Computed values

Calculations on H3O⁺-mediated Ga–Sb bond hydrolysis in GaCl2(H2O)–SbH2 (GaSb cluster model) in aqueous solution (microsolvated by 3 additional H2O, c(etchant) = 1 mol/L, bond hydrolysis) with LC-ωPBE-D3(BJ)/SMD//B3LYP-D4 (remark: this method missed its lab check; the vibrations don't confirm a saddle; includes the metal's uptake of water; the metal may hold too few waters) yield a Gibbs energy of the second transition state relative to the separated reactants (Ga-Sb breaks, 25 °C) of 44.7 kJ/mol. With LC-ωPBE-D3(BJ)/SMD//B3LYP-D4, we obtain for the aqueous cleavage of the Si-N bond of Si(NH2)3-N(SiH3)2 (a cluster model of silicon nitride) by H3PO4 with H3O⁺ (3 further explicit waters, etchant at 1 mol/L, its parts already together, associative path) (remark: this method missed its lab check; in ωB97M-V/SMD it lies below a neighboring minimum, so is no barrier from that side) a Gibbs energy of the second transition state relative to the separated reactants (H transfer, 25 °C) of -89.3 kJ/mol.